DFT results

thermal ALD of Rh on Rh(111) using CpRh(C2H4)2 followed by H2O2, doses: 10 Pa for 2 s then 100 Pa for 10 s, with 5 s purges / a mean-field microkinetic model on r2SCAN+rVV10//rev-vdW-DF2 (worse than guessing on published processes) (remark: this model missed its lab check; depends on steps whose barriers are unknown; the model has no sink for the precursor's carbon, so any that stays limits growth; the slab's lower magnetic state isn't used; self-limited growth) / net GPC (Rh, 300 °C): 2.8 atoms/nm² / net GPC (Rh, 400 °C): 2.8 atoms/nm²
thermal ALD of RhSi on Si-terminated MnP-type RhSi(011) (axes b < a < c) from Rh(CH2CHCH2)(CO)2, then Si3H8, doses: 10 Pa for 2 s then 100 Pa for 10 s, with 5 s purges / a mean-field microkinetic model on rev-vdW-DF2 (worse than guessing on published processes) (remark: this model missed its lab check; growth from the precursor alone may be false; the model has no sink for the precursor's carbon, so any that stays limits growth; unlimited, CVD-like growth from an endless supply of gas, with solid C favoured) / net GPC (Rh, 400 °C): 42 atoms/nm² / net GPC (Si, 400 °C): 56 atoms/nm²